First-principles data

At the r2SCAN with spin–orbit coupling level, C₁₆H₁₈N₂O₃S (P-1, triclinic) shows a VB spin splitting of 0.00 meV, a VB spin-splitting coefficient α of 0.00 eV Å, a CB spin splitting of 0.00 meV and a conduction-band spin-splitting constant α of 0.00 eV Å.